## tetragonal V2B in I4/mcm
PBEsol results
ΔH_f: -0.60 eV/atom

## cubic TiPdPb in F-43m
LDA (VWN) results
conduction-band effective mass: 0.89 m0

## NbSnTe4, 2D form
LDA results
electronic density of states near the Fermi level (within about 0.2 eV): 0.663 states/eV per atom

## tetragonal FePd4Ni4 in I4/mmm
r²SCAN results
magnetic moment per atom: 0.84 μB per atom

## In2Te in P63/mmc
r²SCAN results
ρ: 6.170 g/cc
average nearest-neighbour interatomic distance: 3.167 Å
unit-cell edge length a: 4.455 Å
lattice parameter c: 11.19 Å
⟨d⟩ from the Te site to its 6 NNs: 3.167 Å
lab value: In2Te (phase not stated): density = 6.47 g/cm³

## trigonal ZrPt3Se5Te3 in P3m1
r²SCAN+rVV10 results
atomic volume: 23.6 Å³ per atom

## C4HN5 in P21/c
vdW-DF-cx results
calculated bandgap: 4.01 eV

## tetragonal BaCaMnO4 in I4mm, +0.5% uniaxial deformation along [001]
PBEsol results
remark: doubtful
conduction-band effective mass: 0.40 m0

## rhombohedral CdHgSeTe in R3m
r²SCAN+rVV10 results
ΔH_f: -0.37 eV/atom

## trigonal NbWMoSe6 in P3m1
rVV10 results
electronic density of states near the Fermi level (within about 0.2 eV): 0.343 states/eV per atom
shear modulus (VRH average): 29.52 GPa
E_Hill: 74.03 GPa
C11: 156.5 GPa
C12: 44.35 GPa
C13: 16.87 GPa

## trigonal RuAuF6 in P-31c
PBEsol results
remark: doubtful: the gap is so narrow that the bands may be crossed or inverted
calculated bandgap: 0.11 eV

## TaMoN in P4/nmm
BEEF-vdW results
electronic density of states near the Fermi level (within about 0.2 eV): 0.274 states/eV per atom